Calculated properties

Within r²SCAN+rVV10, a surface Ru atom (bonded to 6 Al and 4 Ru, and to Ti of the adsorbate; 0.1 Å below the adsorbate-free surface's top heavy atom) beside reacted TiCl4 (split into Cl3Ti (on Al and Ru) and Cl (on Al and Ru)) on bare RuAl (110) substrate (adsorbate coverage of 1.00 per nm²) (remark: other products may be lower) is found to have a shortest Ru-Al bond distance of 2.58 Å, a longest Ru–Al bond of 2.63 Å, a lower end of the Ru–Ru bond-length range of 2.88 Å, a Ru-Ru bond length (max) of 2.95 Å and a surface–adsorbate Ru–Ti bond length of 2.14 Å.

the F_O defect in a-In-Ga-Zn-O with a cation ratio of In:Ga:Zn = 2:3:1 (O site with bonds to Ga (1.84, 1.85 Å) and In (2.16 Å) before defect formation, ε_F at the CBM, μ = ½E(F2) and ½E(O2)) was studied in HSE06 (relaxed in HSE06) (remark: a learned potential made the glass; not checked against measurements; one site in one model; the ion has left its site, so it's more like an interstitial near a neutral vacancy), where its ΔE_f (charge -1) equals 1.02 eV.

An H atom (neighbours Ga at 1.68 Å (which has 4 O), Zn at 1.83 Å (3 O); nearest O at 2.55 and 2.59 Å) at interstitial H (charge -1; as H on metal; nearest metals Ga at 1.7 Å, Zn at 1.8 Å, Ga at 3.1 Å, In at 3.4 Å and In at 3.5 Å) in low-density a-InGaZnO4 model with ρ = 4.75 g·cm⁻³ was studied in LAK on r²SCAN geometries (remark: such values missed their lab check, which had only other elements; a learned potential made the glass; usually not the lowest form at this charge), where its electric quadrupole coupling constant C_Q of the ²H nucleus equals 0.062 MHz and its asymmetry η_Q of the quadrupole coupling tensor equals 0.26.

Within r²SCAN+rVV10, polar orthorhombic (Pca21) ZrO2 (under no external stress) is found to have a mean atomic charge of Zr from Bader analysis of 2.69 e and a mean atomic charge of O from Bader analysis of -1.35 e.

Within r²SCAN+rVV10, the etch step *RuCl2 + *Cl → RuCl3(g) (the Ru is an adatom, and takes Cl from the terrace) on Ru(0001) + 6.0 Cl nm⁻² (terrace) (1.01 nm² supercell) (remark: not checked against measurements) is found to have an energy barrier of 0.11 eV.

Within B2GP-PLYP-D3(BJ)//ωB97X-D3(BJ), gaseous HfF2(OH)2 (name: difluorodihydroxohafnium) (remark: not checked against measurements; the ion is at best metastable; a dipole-bound anion wouldn't show in this basis) is found to have an adiabatic electron affinity (AEA) of -0.26 eV.

Within r²SCAN+rVV10, Si2H6 on a fluorinated monoclinic HfO2(001) slab with 7.6 F in bridging sites per nm² (associative (non-dissociative) adsorption at 0.95 nm⁻²) (remark: one of several forms of this termination; the surface is metastable, as it has a lower form; some Bader basins are ill defined) is found to have a q_ads (Bader, net) of 0.07 e.

Within RPBE-D3//r²SCAN+rVV10, Pt(MeCp)Me3 adsorbed on fluorinated α-Al2O3(0001), with 15.3 bridging F per nm² (associative (non-dissociative) adsorption at 0.73 nm⁻²) (remark: not checked against measurements) is found to have an adsorption energy (negative if bound) of -0.51 eV.